Calculated properties

K$_{2}$LiNaSe$_{2}$ [P-4m2]
functional: DFT-HSE06
computed band gap: 3.34 eV

CoCr$_{3}$ [Pmmm]
functional: DFT (LDA)
computed band gap: 0.00 eV